Compound, Space group, Case, Method, Remark, Calculated band gap [eV], lab value
ordered AgCl0.5I0.25Br0.25, I-4, -, HSE06 hybrid DFT, -, 2.6, -
Zn3Hg3S4Te2, P3m1, -, HSE06 hybrid DFT, -, 0.0, -
La2YBiTe2, Imm2, -, HSE06 hybrid DFT, -, 0.0, -
NaAlSe2, I-42d, -0.8% uniaxial strain along [110], SCAN+rVV10, -, 3.3, -
SnI3, R-3, -, rev-vdW-DF2, -, 1.3, -
Ti2Si, I4/mcm, at the lattice parameters of Ti2Ge, HSE06 hybrid DFT, -, 0.0, -
Pb3S2Te, P63mc, -, HSE06 hybrid DFT, -, 1.8, -
C28H24N2O4S4, P-1, at 1.5 GPa, rVV10, doubtful: the cell isn't fully relaxed, 0.8, -
ordered CaGe2Se1.5S1.5, P2/m, -, HSE06 hybrid DFT, -, 1.2, -
kesterite-type copper zinc tin selenide, -, -, SG4, -, 0.0, band gap = 1.0 eV (tetragonal)
PdPtAuZn, I4/mmm, -, vdW-DF2, -, 0.0, -
La2Al2Pb3Ge, P3m1, under uniaxial strain of +1.6% in the [11-20] direction, DFT (PBEsol), -, 0.0, -
Ag2CdSiSeTe3, Cm, P1 order with 50% unlike pairs, DFT-LDA, doubtful: the gap is so narrow that the bands may be crossed or inverted, 0.1, -
C9H5N, P-1, -, HSE06+D3(BJ), -, 3.8, -
NbMoC2, P-6, -, r2SCAN meta-GGA, -, 0.0, -
GaBNAs, Pmm2, -, HSE03, -, 0.0, -
C12H12Cl4N2Ni, P-1, on the lattice of C12H12Cl4N2Pd, HSE06+D3(BJ), -, 2.3, -
α-krypton(II) fluoride, I4/mmm, pressurized to 4 GPa, HSE06+D3, -, 5.1, -
ordered SrNiSi0.5Ge2.5, Amm2, -, r2SCAN meta-GGA, -, 0.0, -
YScCu2Te4, P2/m, -, evGW@r2SCAN, -, 1.1, -
Mg2Zn4Se4TeS, Cm, -, HSE06 hybrid DFT, -, 2.6, -
CdTl4P4Se, R3m, "uniaxial strain ∥ [1-100]: +3.6%, transverse dimensions constant", optB88-vdW, -, 0.0, -
Sc5SbTe4, Immm, -, HSE06 hybrid DFT, -, 0.0, -
ordered TlGaS1.5Se0.5, R3m, -, HSE06+D3(BJ), -, 0.8, -
HfIrSb, P4/nmm, -, HSE12s, -, 0.0, -
Sr2MnWO6, P21/c, +2.4% (100) biaxial strain, r2SCAN meta-GGA, not the ground state, 1.1, -
Ba3Sr3Pb2SbGe3, C2, -, GAM, -, 0.0, -
TiPt3Cu2, Cmmm, -, r2SCAN meta-GGA, -, 0.0, -
L12 Fe3Ga, -, under uniaxial strain of -1% in the [110] direction, HSE06 hybrid DFT, -, 0.0, -
Sc2Rh4Zn2B, I4/mmm, -, DFT (PBEsol), -, 0.0, -
Ba4IrO6, R-3c, -, HSE06 hybrid DFT, -, 1.2, -
silver selenogallate, P3m1, -, HSE06 hybrid DFT, -, 0.8, AgGaSe2 (I-42d): band gap = 1.83 eV (direct)